DFT results

Within r²SCAN, a platinum atom occupying a bismuth lattice site (Pt_Bi) (7-fold site) in bismuth niobate (P-1, No. 2) (25% Pt doping) is found to have a total spin magnetic moment of the cell of 1 μB and a largest local magnetic moment (spin contribution) of 0.443 μB.

Within r²SCAN+rVV10, Zr2Pt2Te2SSe5 (Pm, No. 6) is found to have a computed band gap of 0.00 eV.

the FeCoHfSi2 (100) surface (I-4m2, No. 119) (3.8-Å-thick slab) was studied in r²SCAN, where its electronic DOS in a window of about ±0.2 eV centered on the Fermi energy equals 0.257 states/eV per atom, its spin polarisation of the electronic states near the Fermi level equals 13.89 % and its largest local magnetic moment (spin contribution) equals 2.753 μB.

the V2MoMn (110) surface (F-43m, No. 216) (6.2-Å-thick slab) was studied in WC, where its vacuum work function equals 4.44 eV.

A lutetium atom occupying a magnesium lattice site (Lu_Mg) in chalcopyrite magnesium silicon arsenide (I-42d, No. 122) (1 in every 16 substituted) was studied in optB88-vdW (remark: doubtful: it includes the strain energy of another functional's geometry), where its energy of substitution equals 0.77 eV.

A neutral missing strontium atom (v_Sr) in SrPb3Te4 (Cmmm, No. 65) (periodic cell with 32 atoms) was studied in r²SCAN (remark: doubtful: the moment doesn't fit the electron count, so bands are partly filled on this k-mesh), where its total spin magnetic moment of the cell equals 0.692 μB and its largest local magnetic moment (spin contribution) equals 0.124 μB.

Within MACE-MPA-0 (machine-learned potential), MnZn12 (Im-3, No. 204) is found to have a Poisson's ratio ν_H in the Hill approximation of 0.425, a polycrystalline longitudinal sound velocity of 3.421 km s⁻¹, a shear sound speed (polycrystalline) of 1.232 km s⁻¹ and a Θ_D (elastic) of 167.4 K.

Within r²SCAN, neutral hydrogen in an interstitial position (H_i) in Cs2LiPO4 (Cmc21, No. 36) (periodic cell with 32 atoms) (remark: doubtful: the cell's symmetry or starting geometry may have kept it from a lower structure) is found to have a computed largest energy gap near the Fermi level of 4.623 eV and a computed energy gap between occupied and unoccupied states of 0.432 eV.

Within AM05, the YSc5S6 (010) surface (C2/m, No. 12) (5.5-Å-thick slab) is found to have a vacuum work function of 2.62 eV.

the La4N2O3 (010) surface (C2/m, No. 12) (7.3-Å-thick slab) was studied in EV93, where its VBM depth below vacuum equals 2.68 eV.

A neutral missing zinc atom (v_Zn) (site 1 of 3) in Zr4NbZn5 (P4/mmm, No. 123) (periodic cell with 40 atoms) was studied in r²SCAN, where its mean outward displacement of first-shell atoms from the defect site equals -0.045 angstrom and its maximum displacement of a host atom from its unrelaxed position equals 0.102 angstrom.

Within GGA-PBEsol, a neutral missing sulfur atom (v_S) in Li2Cu2TiS4 (I-42m, No. 121) (periodic cell with 36 atoms) is found to have a computed largest energy gap near the Fermi level of 1.284 eV and a computed energy gap between occupied and unoccupied states of 1.284 eV.

the GaAl4P2As3 (100) surface (I-4m2, No. 119) (4.0-Å-thick slab) was studied in HSE06, where its computed lowest direct band-gap energy E_dir equals 2.736 eV.

the Ru4Ni3 (100) surface (C2/m, No. 12) (8.5-Å-thick slab) was studied in HSE06, where its computed band gap equals 0.00 eV.

Within PET-OMat-S (machine-learned potential), Rh2Pd3 (R-3m, No. 166) is found to have a lowest q = 0 optical phonon frequency ν_opt (minus sign if imaginary) of 53.46 cm^-1.

Within r²SCAN, a neutral missing oxygen atom (v_O) (site 1 of 3) in ferrous sulfate (Pmn21, No. 31) (relative to the pure elements, supercell of 24 atoms) (remark: not the ground state) is found to have an energy of formation of 2.69 eV.